According to r²SCAN+rVV10, AgIn₄SbSe₈ [R3m] has an ε_2 at 0.5 eV excluding the intraband (Drude) term of 0.23, an ε_2 at 0.75 eV excluding the intraband (Drude) term of 0.89, an ε_2 at 1 eV excluding the intraband (Drude) term of 0.80, an ε_2 at 1.25 eV excluding the intraband (Drude) term of 0.94, an ε_2 at 1.5 eV excluding the intraband (Drude) term of 1.8 and an ε_2 at 2 eV excluding the intraband (Drude) term of 4.4.
According to DFT-r2SCAN, LiBaCuF6 [P312] has an effective mass of holes in the a–b plane of 12 m0 and a m*_h,∥c of 12 m0.
In the lab, SnO (P4/nmm) shows a smallest direct gap of 2.27 eV and a band gap of 0.7 eV (indirect, optical absorption). According to GW (G₀W₀@r²SCAN), SnO (tin(II) oxide) [Pmn2₁] has a computed smallest direct gap of 3.23 eV, a quasiparticle weight at the valence band maximum of 0.76, a quasiparticle renormalization factor Z at the CBM of 0.80, a computed fundamental gap including spin–orbit effects of 2.39 eV and a computed lowest direct bandgap including spin-orbit interaction of 3.14 eV.
According to r²SCAN+rVV10, RbAg2PSe4 [I-42m] has an effective mass of electrons in the (001) plane of 0.17 m0 and a m_e* along c of 0.25 m0.